formula & symmetry & case & lab value & theory & remark & result \\
\hline
ordered Sn₀.₂₅Si₀.₇₅ & Fmm2 & - & - & DFT (PBEsol) & - & bulk modulus 65 GPa \\
Sc₂MnS₃ & Immm & - & - & DFT-LDA & not the ground state & magnetic moment per atom 0.67 μB per atom \\
zinc-blende CdSe & F4̄3m & (110) face, film 4.3 angstroms in thickness & CdSe (P63mc): electron affinity 4.95 eV (approximate value) & DFT-LDA & - & CBM depth below vacuum 3.96 eV \\
Y2TaNbO8 & P1 & - & - & r2SCAN+D3(BJ)-ATM & - & E_form -3.45 eV per atom \\
Ti₄IrNi₃Si₄ & Pm & Va_Ti[0] center (next to 2 Ir, 4 Ni and 5 Si), 24-atom simulation cell & - & DFT (PBEsol) & - & DOS within ~0.4 eV of E_F 0.703 states/eV per atom \\
FePdNi & Imm2 & (010) surface, 7.0 Å film & - & DFT-LDA & - & magnetic moment per atom 1.34 μB per atom \\
WC-type WN & - & Sb_W center, 5.56% Sb-doped & - & DFT (PBEsol) & - & unit cell dimension a 2.856 Å; length of lattice vector c 2.950 Å; mean dopant-site bond length (CN = 6) 2.383 Å; relative change in mean atomic volume 3.137 % \\
InAl3O6 & R3 & Sn substituting for Al (site 1 of 3), 1 in 12 & - & DFT (PBEsol) & doubtful & substitution energy E_sub 6.02 eV \\
galena (PbS) & - & (110) face, film 10.4 angstroms in thickness & PbS (Fm-3m): work function 4.8 eV & DFT (PBE) & - & electron work function 4.21 eV \\
C15 YIr₂ & - & - & - & optB86b-vdW & doubtful: the average over energy may be far from the value at the Fermi level itself, and can even change the other way & DOS within ~0.4 eV of E_F 0.747 states/eV per atom \\
NbWS₂Se₂ & P6̄m2 & - & - & DFT-LDA & doubtful & DOS within ~0.4 eV of E_F 0.400 states/eV per atom \\
Mo2CuNiAl8 & P4/mmm & - & - & EAM (force field) & - & cell volume per atom 20.0 A^3/atom \\
Cs₄Sn₃PbBr₁₂ & Im3̄m & - & - & DFT (r2SCAN) & - & density ρ 4.247 g/cc; mean NN distance 3.157 Å; unit cell dimension a 11.71 Å; average distance from Pb to its 6 nearest neighbors 2.960 Å; average distance from Sn to its 6 nearest neighbors 2.917 Å \\
Ag₂In₃ & P3̄m1 & (0001) face, film 17.5 angstroms in thickness & - & r2SCAN+D4 & doubtful: it includes the strain energy of another functional's geometry & surface energy σ 0.55 J/m^2 \\
WS₂ & - & S_W[0] center in a sheet, 36-atom simulation cell & - & DFT (PBE) & - & ionisation energy 5.26 eV \\
TaWSi4 & Cmmm & (010) surface, 11.9 Å film & - & DFT (PBEsol) & - & surface energy σ 2.49 J/m^2 \\